Within r2SCAN+U+rVV10, Ag3MoCl8 [C222] is found to have a site moments (Mo) of 2.02 μB.
Within r2SCAN+U, LiNiIrO4 [Imma] is found to have a site moments (Ni) of 1.56 μB and a site moments (Ir) of -0.78 μB.